When MoAl5 in P6322 (r2SCAN structure) is calculated with r2SCAN + Boltzmann transport with a constant relaxation time (remark: this method missed its lab check on Hall coefficients for a constant mean free path; a component's sign depends on the scattering that is assumed), the ordinary weak-field Hall coefficient at 295 K (negative if electron-like) (field along a) is -4.00 ×10⁻¹⁰ m³/C, the ordinary weak-field Hall coefficient at 295 K (negative if electron-like) (field along c) is -1.93 ×10⁻¹⁰ m³/C and the ordinary weak-field Hall coefficient at 295 K (negative if electron-like) (averaged over directions) is -3.31 ×10⁻¹⁰ m³/C.